Calculations on aqueous Si-N acid hydrolysis of Si(NHSiH3)2F-NHSiH3 (SiN cluster model) with H3O⁺ (3 further explicit waters, etchant at 1 mol/L, associative path) with ωB97M-V/C-PCM//B3LYP-D4 (remark: this method missed its lab check) yield a relative Gibbs energy of the adduct INT2 (25 °C, separated reactants as zero) of 26.8 kJ/mol, a ΔG(INT3, adduct) vs. separated reactants at 25 °C of 40.1 kJ/mol and a Gibbs free energy change from the separated reactants to the fourth intermediate (an adduct) at 25 °C of 2.6 kJ/mol.
With ωB97M-V/SMD//B3LYP-D4, we obtain for the aqueous cleavage of the Si-O bond of SiH-O at a corner of the cage Si4O6, whose other corners bear H (a cluster model of hydrogen silsesquioxane) by water (helped by H3PO4) (3 further explicit waters, etchant at 1 mol/L, associative path) (remark: this method missed its lab check) a relative Gibbs energy of the adduct INT2 (25 °C, separated reactants as zero) of 39.8 kJ/mol.
Calculations on the aqueous SiF3-OSi(OH)F2 + H3PO4 reaction (Si–O cleavage, SiO2 cluster model) (3 further explicit waters, etchant at 1 mol/L, associative path) with r2SCAN-D4/SMD//B3LYP-D4 (remark: this method missed its lab check) yield a relative Gibbs energy of the adduct INT2 (25 °C, separated reactants as zero) of 2.9 kJ/mol and a free energy of the product complex with respect to the isolated reactants at 25 °C of 11.7 kJ/mol.